Computed values

short-circuited VN(001)/wurtzite Al0.67Sc0.33N(0001)/VN(001) capacitor, single-domain ordered alloy film of 8 cation planes, less abundant cation in zigzag chains, atomically sharp contacts to rock-salt VN strained to the film, first plane at the interface P points away from by r²SCAN+rVV10 (remark: not checked against measurements) -> LDOS at E_F (cation plane 7) 0.0049 per eV per cation, LDOS at E_F (cation plane 8) 0.027 per eV per cation
a shorted capacitor of wurtzite Al0.67Sc0.33N (0001) between Pt(111) electrodes, 8 cation planes thick, ordered alloy with zigzag chains of the rarer cation, fcc Pt strained to fit the film, abrupt single-domain model, polarized from bottom to top, with one added H atom in the layer of cation plane 5 from the bottom, one per 55 Å², neutral cell, planes counted from the interface that the polarization points away from by r²SCAN+rVV10 (remark: not checked against measurements) -> LDOS at E_F (cation plane 7) 0.0083 per eV per cation, LDOS at E_F (cation plane 8) 0.018 per eV per cation
shorted capacitor with a tetragonal BaTiO3 (001) ferroelectric layer (P4mm) on SrRuO3(001) with SrO termination and under Pt(001), 17 cation planes thick, ending in TiO2, cubic perovskite SrRuO3 and fcc Pt strained to fit the film, abrupt single-domain model, polarized away from the top interface, reached by spontaneous reversal from the opposite polarity, planes counted from the interface that the polarization points away from by r²SCAN+rVV10 (remark: not checked against measurements) -> LDOS at E_F (cation plane 7) 2.9e-05 per eV per cation, LDOS at E_F (cation plane 8) 3.5e-07 per eV per cation, LDOS at E_F (cation plane 9) 5.1e-06 per eV per cation, LDOS at E_F (cation plane 10) 1.9e-07 per eV per cation, LDOS at E_F (cation plane 11) 3.1e-05 per eV per cation, LDOS at E_F (cation plane 12) 2e-06 per eV per cation
short-circuited RhAl(110)/wurtzite AlN(0001)/RhAl(110) capacitor, 8 cation planes thick, CsCl-type RhAl strained to fit the film, abrupt single-domain model, polarized from bottom to top, with one N vacancy in the outermost layer at the bottom interface, one per 83 Å², neutral cell, planes counted from the interface that the polarization points away from by r²SCAN+rVV10 (remark: not checked against measurements; the electrode is strained by up to 6.4%; an electrode reconstructed) -> LDOS at E_F (cation plane 7) 0.0043 per eV per cation, LDOS at E_F (cation plane 8) 0.016 per eV per cation
ferroelectric Pca2_1 HfO2(001) film sandwiched between W(110) electrodes under short-circuit conditions, 8 cation planes thick, bcc W strained to fit the film, abrupt single-domain model, polarization counted from cubic fluorite, polarized from bottom to top, with one O moved from the film's outermost layer into the electrode at the top interface, one per 79 Å², neutral cell, planes counted from the interface that the polarization points away from by r²SCAN+rVV10 (remark: not checked against measurements) -> LDOS at E_F (cation plane 7) 0.0086 per eV per cation, LDOS at E_F (cation plane 8) 0.20 per eV per cation
short-circuited TiN(111)/Al0.67Sc0.33N(0001)/TiN(111) capacitor with a wurtzite film and Ti-terminated electrodes, 8 cation planes thick, ordered alloy with zigzag chains of the rarer cation, rock-salt TiN strained to fit the film, abrupt single-domain model, polarized from bottom to top, with one added N atom in the layer of cation plane 5 from the bottom, one per 55 Å², neutral cell, planes counted from the interface that the polarization points away from by r²SCAN+rVV10 (remark: not checked against measurements; the electrode is strained by up to 5.6%) -> LDOS at E_F (cation plane 7) 0.0082 per eV per cation, LDOS at E_F (cation plane 8) 0.035 per eV per cation
ferroelectric Pca2_1 HfO2(001) film sandwiched between Pt(110) electrodes under short-circuit conditions, 8 cation planes thick, fcc Pt strained to fit the film, abrupt single-domain model, polarization counted from cubic fluorite, polarized from bottom to top, with one O moved from the film's outermost layer into the electrode at the top interface, one per 79 Å², neutral cell, planes counted from the interface that the polarization points away from by r²SCAN+rVV10 (remark: not checked against measurements; the electrode is strained by up to 6.2%; an electrode reconstructed; the defect may be spread over several sites) -> LDOS at E_F (cation plane 7) 0.0036 per eV per cation, LDOS at E_F (cation plane 8) 0.056 per eV per cation
shorted capacitor with a tetragonal BaTiO3 (001) ferroelectric layer (P4mm) on SrRuO3(001) with SrO termination and under Al(001), 17 cation planes thick, ending in TiO2, cubic perovskite SrRuO3 and fcc Al strained to fit the film, abrupt single-domain model, polarized away from the top interface, reached by spontaneous reversal from the opposite polarity, planes counted from the interface that the polarization points away from by r²SCAN+rVV10 (remark: not checked against measurements; an electrode reconstructed) -> LDOS at E_F (cation plane 7) 0.13 per eV per cation, LDOS at E_F (cation plane 8) 0.0013 per eV per cation, LDOS at E_F (cation plane 9) 0.071 per eV per cation, LDOS at E_F (cation plane 10) 0.00067 per eV per cation, LDOS at E_F (cation plane 11) 0.031 per eV per cation, LDOS at E_F (cation plane 12) 0.00027 per eV per cation